According to DD-PBE0 on HSE06 geometries, Mn in an interstitial position in c-elemental silicon (charge +1, spin 2, about C3v symmetry, nucleus: Si with 4 Si at 2.35 to 2.36 Å, 4.53 Å from the atom with the most spin, mean of 6 alike) (remark: the isotropic part lacks core polarization) has an isotropic hyperfine constant a(²⁹Si) of -2.49 MHz and a ²⁹Si anisotropic hyperfine parameter b (with A∥ = a + 2b) of -0.29 MHz.
According to PBEsol on HSE06 geometries, O in an interstitial position complexed with a B atom occupying a C lattice site in 4H-carborundum (4H polytype, charge +2, spin 1/2, on the quasi-cubic site of C, about Cs symmetry, nucleus: Si with 4 C at 1.88 to 1.90 Å, 2.91 Å from the atom with the most spin) (remark: the isotropic part lacks core polarization) has an isotropic hyperfine constant a(²⁹Si) of 4.57 MHz and a ²⁹Si anisotropic hyperfine parameter b (with A∥ = a + 2b) of -2.35 MHz.
According to DD-PBE0 on HSE06 geometries, a N monovacancy in β-trisilicon tetranitride (charge +2, spin 1/2, on the N site with 3 Si at a mean 1.73 Å, about Cs symmetry, nucleus: Si with 3 N at 1.68 Å, 3.5 Å from the atom with the most spin) (remark: this charge is never the stable one; the isotropic part lacks core polarization) has an isotropic hyperfine constant a(²⁹Si) of -75.7 MHz and a ²⁹Si anisotropic hyperfine parameter b (with A∥ = a + 2b) of -12.4 MHz.
According to PBEsol on HSE06 geometries, H in an interstitial position complexed with a N atom occupying an O lattice site in alpha-quartz silicon dioxide in P3221 (charge +1, spin 1/2, about C1 symmetry, nucleus: Si with 3 O at 1.58 to 1.59 Å and 1 N at 1.80 Å, 1.8 Å from the atom with the most spin, mean of 2 alike) (remark: the isotropic part lacks core polarization) has an isotropic hyperfine constant a(²⁹Si) of 25.9 MHz and a ²⁹Si anisotropic hyperfine parameter b (with A∥ = a + 2b) of 0.22 MHz.
According to r2SCAN on HSE06 geometries, a Ge self-interstitial in zinc-blende Si0.5Ge0.5 in F-43m (an ordered alloy, charge +1, spin 1/2, about Cs symmetry, nucleus: Si with 4 Ge at 2.42 to 2.44 Å, 2.84 Å from the atom with the most spin) (remark: this charge is never the stable one; the isotropic part lacks core polarization) has an isotropic hyperfine constant a(²⁹Si) of -60.1 MHz and a ²⁹Si anisotropic hyperfine parameter b (with A∥ = a + 2b) of 0.87 MHz.
According to r2SCAN on HSE06 geometries, a Si atom occupying a Sn lattice site in rutile stannic oxide (charge +1, spin 1/2, about C2v symmetry, nucleus: Si with 5 O at 1.74 to 1.82 Å, part of the defect, 2.13 Å from the atom with the most spin) (remark: the isotropic part lacks core polarization) has an isotropic hyperfine constant a(²⁹Si) of 12.1 MHz and a ²⁹Si anisotropic hyperfine parameter b (with A∥ = a + 2b) of -0.14 MHz.